{"formula": "Ni2 Sb2 Sc1 Zr1", "sg": "I4̄2d, No. 122", "xc": "r2SCAN", "width of hyperbolic range [eV]": 0.00, "mean interband ε2 from 800 to 2500 nm": 1.6}
{"formula": "Ge4 Ir4 Sr3", "sg": "Immm, No. 71", "xc": "r2SCAN", "width of hyperbolic range [eV]": 0.00, "mean interband ε2 from 800 to 2500 nm": 30}
{"formula": "Ni2 Sb3", "sg": "R3̄c, No. 167", "xc": "r2SCAN", "width of hyperbolic range [eV]": 0.00, "mean interband ε2 from 800 to 2500 nm": 55}
{"formula": "Au2 Ga2 Sr1 Zn1", "sg": "P3̄m1, No. 164", "xc": "r2SCAN", "width of hyperbolic range [eV]": 0.77, "mean interband ε2 from 800 to 2500 nm": 23}